zinc-blende gallium arsenide, nearest-neighbor Vac(Ga)–Te(As) pair, charge 0, spin 1, about C3v symmetry, nucleus: As with 3 Ga at 2.44 to 2.46 Å, with the most spin, mean of 3 alike
functional: DD-PBE0 on HSE06 geometries
remark: the ground state is unsure; probably depends on the cell's size; the isotropic part lacks core polarization
Fermi contact hyperfine constant of ⁷⁵As: 142 MHz
b(⁷⁵As) (anisotropic hf term, A∥ = a + 2b): 47.5 MHz